Calculated properties

| Formula | Symmetry | System | Theory | Remark | net magnetic moment μ [μB/atom] |
|---|---|---|---|---|---|
| Mo2ReS6 | P3m1, trigonal | P = 2 GPa | DFT (PBE) | doubtful | 0.00 |
| MoTa2VO8 | Cm, monoclinic | +1% (001) biaxial strain, out-of-plane dimension fixed | revPBE | - | 0.25 |
| Ca3Os2MnO9 | Cmcm, orthorhombic | - | PBE+U | - | 0.00 |
| Gd2O3 | P-4m2 | - | hybrid DFT (HSE06) | - | 2.80 |